Computed values

With r2SCAN meta-GGA, we obtain for A15 Mo3Ge (Pm-3n, No. 223) a crystallographic density Dx of 9.96 g/cm^3, an energy above the convex hull of competing phases of -85 meV/atom, a cohesive energy of 5.35 eV per atom and a D(EF) of 0.46 per eV per atom. Experiment gives it a density of 9.7 g/cm³ (cubic).

Calculations on Cu2ZrAs2 (01-13) (P-3m1, No. 164) with r2SCAN meta-GGA yield a γ_surf of 0.7 J/m².